Simulation summary

Task: estimate the SOGGA result for B5N4Sb (space group I-4m2).
Answer: calculated band gap 0.00 eV

Q: What does AM05 give for tetragonal Au<sub>4</sub>GaAl<sub>3</sub> (space group P4/mmm, #123)?
A: The calculated band gap is 0.00 eV.

Task: estimate the HSE12 result for monoclinic ZrMo<sub>2</sub>O<sub>8</sub> (space group C2/m, #12).
Answer: calculated band gap 4.81 eV

Q: What does HSE06 give for trigonal MgCd<sub>3</sub>Hg<sub>2</sub>Te<sub>6</sub> (space group P3m1, #156) (+2.4% uniaxial strain along [1-100])?
A: The calculated band gap is 0.79 eV.

Q: What does HISS give for cubic MgHf<sub>3</sub>O<sub>4</sub> (space group Pm-3m, #221)?
A: The calculated band gap is 0.00 eV.

Q: What does optB86b-vdW give for tetragonal BaSr<sub>2</sub>Cd (space group I4/mmm, #139)?
A: The calculated band gap is 0.00 eV.

Task: estimate the PBE0 result for trigonal Ca<sub>3</sub>Bi<sub>2</sub> (space group P-3m1, #164).
Answer: calculated band gap 1.38 eV

When unstrained Cu2O (Pn-3m) is measured, the band gap is 2.1 eV (direct).
Task: estimate the PBEsol+U result for Cu2O (space group Pn-3m) (+3% biaxial strain in the (110) plane).
Answer: calculated band gap 0.66 eV

Task: estimate the r2SCAN result for monoclinic HfZrTi<sub>2</sub>N<sub>2</sub> (space group Pm, #6).
Answer: calculated band gap 0.00 eV

Task: estimate the HSE06 result for monoclinic ZnMg<sub>3</sub>SeTe<sub>2</sub>S (space group Pm, #6).
Answer: calculated band gap 2.42 eV

Task: estimate the HSE06 result for BaSrMg4As4 (space group C2/m).
Answer: calculated band gap 1.81 eV

Q: What does revPBE0 give for orthorhombic CuSi<sub>2</sub>P<sub>3</sub> (space group Imm2, #44) (-2% biaxial strain in the (100) plane)?
A: The calculated band gap is 0.87 eV.